r2SCAN run on AsGa [P42/mnm, #136] finished: crystallographic density Dx = 4.996 g/cm3, mean nearest-neighbour distance = 2.439 Å, unit-cell parameter a = 6.925 Å, c-axis lattice parameter = 4.011 Å, ⟨dNN⟩ (As site, 4-fold coordination) = 2.460 Å; vs experimental value: AsGa (F-43m): density = 5.3161 g/cm³ (298 K, given as specific gravity)
r2SCAN+D3(BJ) run on S6ScY3 [Cm, #8] finished: crystallographic density Dx = 3.465 g/cm3, mean nearest-neighbour distance = 2.607 Å, unit-cell parameter a = 19.20 Å, cell length b = 3.942 Å, c-axis lattice parameter = 6.833 Å, β angle of the conventional unit cell = 110.8 °
r2SCAN run on NbSi2Ti [Amm2, #38] finished: crystallographic density Dx = 5.442 g/cm3, mean nearest-neighbour distance = 2.480 Å, unit-cell parameter a = 3.664 Å, cell length b = 3.490 Å, c-axis lattice parameter = 9.400 Å, ⟨dNN⟩ (Nb site, 7-fold coordination) = 2.641 Å
r2SCAN run on In4IrRh3 [Im-3m, #229] finished: crystallographic density Dx = 12.06 g/cm3, mean nearest-neighbour distance = 2.779 Å, unit-cell parameter a = 6.418 Å, average distance from Rh to its 8 nearest neighbors = 2.779 Å, average distance from Ir to its 8 nearest neighbors = 2.779 Å